DFT results

According to r2SCAN, Rb$_3$ScCl$_6$ [Fm$\bar{3}$m] has a net magnetization of 0.00 μB per atom.